Simulation summary

With PET-OMAD-S (machine-learned potential), we obtain for Al-site Ge (next to 2 Ir and 6 Rh) in IrRh5Al6 [C2/m] (1 in 18) a substitution energy of 1.55 eV.
With rVV10, we obtain for Cu-site Au in NiCuAl2 [Fm-3m] (1 in 8) a substitution energy of 0.38 eV.